According to HSE06 hybrid DFT, the (10-10) face of Nd3MnAlS7 (neodymium manganese aluminum sulfide) (space group #173) (terminated by half a layer of Mn, with 2 S beneath, from the bulk band edges) (remark: 4f levels left out) has an electron affinity of 2.57 eV.
At the r2SCAN with HSE06 band edges level, a substitutional Nb impurity at the Zr site in PZT 75/25 (space group #1) (site 1a at 0.14 0.69 0.37) shows a unpaired electrons (charge +1) of 0.00, a unpaired electrons (charge 0) of 1 and a unpaired electrons (charge -1) of 2.
At the r2SCAN meta-GGA level, a neutral missing Ni atom in Zr2Ni12P7 (zirconium nickel phosphide) (space group #174) (site 3k at 0.54 0.11 0.5, Ni-rich) shows a defect formation energy of 0.53 eV.
At the HSE06 hybrid DFT level, the (001) face of Li6Nb2O7 (lithium niobium oxide) (space group #2) (Li-terminated, with O beneath, from the bulk band edges) (remark: The ionisation energy lies outside the usual range, so it may be wrong) shows an ionization potential of 2.21 eV.
At the r2SCAN meta-GGA level, the (10-11) face of TaCo3 intermetallic (space group #166) (terminated by half a layer of Co, with 2 Co and Co beneath) shows a moment within spheres of topmost atoms (Co) of 1.83 μB.
According to r2SCAN with HSE06 band edges, interstitial O in Nb2P4O15 (space group #4) (remark: further charges may be stable) has a transition level above valence band (+3/+1) of 1.06 eV, a transition level below conduction band (+3/+1) of 4.28 eV, a transition level above valence band (+1/0) of 2.24 eV, a transition level below conduction band (+1/0) of 3.10 eV, a transition level above valence band (0/-2) of 3.39 eV and a transition level below conduction band (0/-2) of 1.95 eV.
According to r2SCAN+rVV10 with HSE06 band edges, a substitutional F impurity at the O site in C10H14N8O4S2 (space group #14) (site 4e at 0.41 0.54 0.65) has a zero phonon line (hole capture at charge -1) of 2.55 eV, a relaxation energy (hole capture at charge -1) of 0.77 eV, an emission peak if radiative (hole capture at charge -1) of 1.78 eV and an emission width at 300 K (hole capture at charge -1) of 0.63 eV.
According to r2SCAN meta-GGA, the (110) face of SrCu2O3 (strontium copper oxide) (space group #65) (terminated by half a layer of O, with Cu, O and Sr beneath) has a surface energy of 1.17 J/m².
At the r2SCAN+rVV10 with HSE06 band edges level, a substitutional Se impurity at the S site in hafnium trisulfide (space group #11) (site 2e at 0.62 0.25 0.83, in the growth that favours it most) shows a formation energy with Fermi level at valence band top (charge +1) of 0.39 eV, a formation energy with Fermi level at valence band top (charge 0) of 0.14 eV, a formation energy with Fermi level at valence band top (charge -1) of 2.18 eV and a formation energy with Fermi level at valence band top (charge -2) of 4.44 eV.
At the r2SCAN meta-GGA level, the (101) face of SrMgPt intermetallic (space group #62) (SrPt-terminated, with Sr beneath) shows a surface energy of 0.69 J/m².
At the r2SCAN+rVV10 level, zirconium trisulfide (space group #63) shows an exfoliation energy of 17.3 meV/Å², an exfoliation energy of 40 meV/atom, an exfoliation energy from a better stacking of 20.3 meV/Å² and a layer ionisation energy of 6.31 eV.
At the r2SCAN meta-GGA level, the (111) surface of YPd2In (space group Fm-3m) (ending in half a plane of In over Pd) shows a surface energy of 1.34 J/m².
At the HSE06 hybrid DFT level, a random alloy of Sr0.917Ca0.083Ta2O6 (space group #62) shows a calculated band gap of 4.88 eV.
At the r2SCAN with HSE06 band edges level, a missing Se atom in zinc gallium selenide (space group #111) (remark: further charges may be stable) shows a transition level above valence band (+2/0) of 0.87 eV, a transition level below conduction band (+2/0) of 1.30 eV, a transition level above valence band (0/-2) of 1.94 eV and a transition level below conduction band (0/-2) of 0.23 eV.
According to r2SCAN+rVV10, Nb3VSe8 (niobium vanadium selenide) (space group #166) has a layer thickness between outermost nuclei of 3.30 Å, a layer strain when freed of 0.0 %, a layer spacing in the crystal of 6.41 Å and a shortest contact between layers of 3.72 Å.
According to r2SCAN meta-GGA, a cerium nitride(111) slab (space group #225) (terminated by half a layer of Ce, with N beneath) has a work function of 2.62 eV.